Computed values

With HSE, we obtain for YHfPdCu (No. 216) a formation energy per atom of -0.4 eV/atom.

With GGA-PBEsol, we obtain for MgCdZnO₃ (No. 160) a formation energy per atom of -1.7 eV/atom.

Calculations on ordered SrSiAs₁.₅P₀.₅ (No. 5) with GGA-PBEsol yield a formation energy per atom of -0.6 eV/atom.

Calculations on HfAgNiAl (No. 186) with HSE yield a formation energy per atom of -0.3 eV/atom.

With GGA-PBEsol, we obtain for Al2BP2As (P3m1) a formation energy per atom of -0.3 eV/atom.

With r²SCAN, we obtain for Si₆C₃Sn₂Ge (No. 42) a formation energy per atom of 0.4 eV/atom.

With HSE, we obtain for TiHfMoSi₆ (No. 3) (remark: doubtful: it includes the strain energy of another functional's geometry) a formation energy per atom of -0.5 eV/atom.

With LAK, we obtain for Ta₂NbN₃ (No. 38) (remark: doubtful: it includes the strain energy of another functional's geometry) a formation energy per atom of -1.3 eV/atom.

With HSE, we obtain for ordered SrZn₂Al₀.₅In₀.₅Si (No. 5) a formation energy per atom of -0.3 eV/atom.

Calculations on Li₂HgGeTe₄ (No. 121) with vdW-DF-cx (remark: doubtful: it includes the strain energy of another functional's geometry) yield a formation energy per atom of -0.4 eV/atom.

Calculations on CsLaTl₂I₆ (No. 146) with GGA-PBEsol yield a formation energy per atom of -1.3 eV/atom.

With rev-vdW-DF2, we obtain for BaMg₂Ge₂ (No. 139) (remark: doubtful: it includes the strain energy of another functional's geometry) a formation energy per atom of -0.5 eV/atom.

Calculations on HfZrTiTe₆ (No. 156) with LDA yield a formation energy per atom of -0.8 eV/atom.

Calculations on CrFePt₂ (No. 119) with GGA-PBEsol yield a formation energy per atom of -0.2 eV/atom.

With HSE, we obtain for Ca₆SeTe₃S₂ (No. 5) a formation energy per atom of -2.0 eV/atom.

Calculations on CsRbNaAlH₆ (No. 216) with r²SCAN yield a formation energy per atom of -0.3 eV/atom.

Calculations on Ti₄W (No. 166) with LDA yield a formation energy per atom of 0.0 eV/atom.

Calculations on ordered Mg₀.₄Zn₀.₆S₀.₂Se₀.₈ (No. 8) with rSCAN (remark: doubtful: it includes the strain energy of another functional's geometry) yield a formation energy per atom of -1.1 eV/atom.

Calculations on Ba₂TlTaO₆ (No. 225) with HSE yield a formation energy per atom of -2.5 eV/atom.

Calculations on ordered Rb₀.₅Na₀.₅Br (No. 166) with RPA@r²SCAN yield a formation energy per atom of -2.0 eV/atom.

With HSE, we obtain for Ti₄Ag (No. 139) a formation energy per atom of 0.0 eV/atom.

Calculations on La₄Cu₂LiZnSi₄ (No. 44) with LDA (remark: doubtful: it includes the strain energy of another functional's geometry) yield a formation energy per atom of -0.6 eV/atom.

With GGA-PBEsol, we obtain for ordered SnS₀.₂₅Se₀.₂₅Te₀.₅ (No. 160) a formation energy per atom of -0.4 eV/atom.

With MACE-MPA-0 (machine-learned potential), we obtain for BaAlSb₂O₈ (No. 164) a formation energy per atom of -1.8 eV/atom.

With rMS-RPBEl, we obtain for Sc₅AlN₆ (No. 10) (remark: doubtful: it includes the strain energy of another functional's geometry) a formation energy per atom of -1.6 eV/atom.

With GGA-PBEsol, we obtain for ordered Ba₀.₅Sr₀.₅ZnSi (No. 164) a formation energy per atom of -0.4 eV/atom.

Calculations on ordered In₀.₂₅Ga₀.₇₅As (No. 6) with HSE yield a formation energy per atom of -0.4 eV/atom.

With MS2, we obtain for KSrCO3F (P-6m2) a formation energy per atom of -2.4 eV/atom.

Calculations on TiNi4Au (F-43m) with PET-OMat-S (machine-learned potential) yield a formation energy per atom of -0.3 eV/atom.

With PET-OMat-S (machine-learned potential), we obtain for ordered Rb₀.₆Li₀.₄I (No. 71) a formation energy per atom of -1.5 eV/atom.

With HSE, we obtain for TiRhZn (No. 164) (remark: doubtful: it includes the strain energy of another functional's geometry) a formation energy per atom of -0.7 eV/atom.

Calculations on Zr₂CoAl₈ (No. 123) with SCAN yield a formation energy per atom of -0.5 eV/atom.